DFT results

[PBEsol (partly with r2SCAN force constants) + T-matrix and Boltzmann transport] boron nitride (BN) (space group F-43m), B-site In, zero net charge (remark: the same calculation in r2SCAN missed its lab check; from a small supercell, whose images affect the defect strongly): defect concentration giving Δκ_L/κ_L,0 = −10% at 300 K = 2.6e+18 cm⁻³, defect concentration giving Δκ_L/κ_L,0 = −50% at 300 K = 4.8e+19 cm⁻³
[PBEsol ΔSCF on r2SCAN+rVV10 geometries] clean (0001) surface of cobalt, C atom (in C5MoO5; bonded to O and Mo; one of 2 alike) of reacted Mo(CO)6 (split into C5MoO5 (on Co) and CO (on Co)), adsorption density 1.19 nm⁻² (remark: not checked against measurements; other products may be lower): C 1s core-level shift (work function of the adsorbate-free surface added) with respect to C bound to O and Mo in gaseous molybdenum hexacarbonyl = -2.52 eV
[rev-vdW-DF2] bond cleavage in Mo(NH3)F2* yielding Mo(NH3)F* and F* on the Mo/N-terminated (001) facet of β-phase Mo2N (remark: this method missed its lab check): intrinsic activation energy of the surface step, from the adsorbed reactant = 0.80 eV
[HSE06 (relaxed in HSE06) + transition-state theory with r2SCAN prefactors] interstitial H in amorphous In-Ga-Zn-O with an In:Ga:Zn atomic ratio of 2:3:1, realization no. 8 of the 174-atom cell (remark: a learned potential made the glass; the activation energy is too high, to judge by measurements): effective activation energy of defect diffusion, charge state +1, 100 to 400 °C = 1.32 eV, log10 of the diffusion pre-exponential factor D_0 in cm²/s, charge state +1, 100 to 400 °C = -1.3
[r2SCAN+rVV10] a free-standing (001) film of 6 cation layers cut from monoclinic (P21/c) ZrO2, with 1 HF taken up on each face per 27 Å² cell (remark: not checked against measurements): mean d(M–F_2c) at the surface = 2.15 Å, average Bader charge of 2-fold coordinated surface F = -0.76 e, mean d(M–O_2c) at the surface = 1.99 Å, average Bader charge of 2-fold coordinated surface O = -1.22 e, mean d(M–O_3c) at the surface = 2.12 Å, average Bader charge of 3-fold coordinated surface O = -1.32 e
[r2SCAN+rVV10] hydroxylated monoclinic HfO2(-111), with 2.3 terminal OH and 2.3 bridging OH per nm², gain peak (mostly the antisymmetric C-H stretch of CH3 bonded to O) in the infrared difference spectrum (after less before, reacting groups only, field normal to the surface, 20 cm-1 line width) of the step O-H* + Hf(OMe)4 → O-Hf(OMe)3* + MeOH, 1.3 nm² cell (remark: such values missed their lab check in r2SCAN+rVV10; the product may have lower forms): ν̃_harm = 3078 cm⁻¹
[r2SCAN+rVV10] Ni(111) surface with an adatom, reaction Ni(hfac)* + Hhfac(g) → Ni(hfac)2* + 0.5 H2(g) at the added Ni atom (originally bonded to 3 Ni), in-plane supercell area: 1.30 nm2 (remark: not checked against measurements; crowded by its periodic images): energy change on ligand uptake = -2.76 eV
[LAK] H_O point defect in a-Al2O3 sandwiched by Mo(110) contacts, in a-Al2O3, 8.8 Å from the outermost atomic plane of the electrode at interface 1, coordinated by 3 Al, 8.9×10¹³ cm⁻² (remark: one site in one model; the defect moves or rebonds away from this site; includes a wider rearrangement of the stack; a lone defect's would differ; not checked against measurements): formation energy at the metal gate Fermi level, chemical potentials from H2 and O2 molecules = 4.32 eV
[PBEsol] L12 TaRh3 (space group Pm-3m) (remark: not checked against measurements): electron-phonon mass enhancement parameter λ = 0.225, transport lambda from the Eliashberg transport spectral function, 2∫α²_trF(ω)/ω dω = 0.229, ω_ln (log-averaged phonon frequency) = 21.3 meV
[B3LYP-D4/C-PCM] fourth intermediate in the aqueous cleavage of the Si-N bond of Si(NHSiH3)2(OH)-NHSiH3 (a cluster model of silicon nitride) by water (helped by H3PO4), 3 further explicit waters, etchant at 1 mol/L, associative path; at this point: adduct: distance between the central Si and the leaving N = 1.997 Å
[RPBE] Al3Cu2 (space group P-3m1), exchange of a host Cu atom with a neighboring Cu vacancy, jump vector (0.33, 0.67, 0.32) in fractional coordinates, jump length 2.85 Å (remark: not checked against measurements; another atom leaves its site on the way; the jump passes through an intermediate minimum): migration barrier = 1.80 eV
[PBEsol] polar orthorhombic (Pca21) HfO2 with Sr on 3.12% of the cation sites and compensating vacancies on 1.56% of the O sites, (111) film at -1% biaxial strain, one quasi-random Hf31SrO63 cell, uniform polarization reversal with the polar and spacer layers swapping roles (remark: not checked against measurements): polarization switching barrier = 70.9 meV per formula unit, energy of the switched state relative to the initial state, with the dopant sites unchanged = 26.7 meV per formula unit, ½ΔP on switching, c-axis component = 51.4 μC/cm2